[HSE06 hybrid DFT] ordered In0.125Al0.875N in Cm, No. 8, substitutional Na on the Al site, ordered alloy, Wyckoff position 2a, coordinated by 4 N at an average distance of 1.91 Å: distance between Na and its nearest neighbor N in the 0 charge state = 2.21 Å, Na dopant offset from the lattice site at q = 0 = 0.03 Å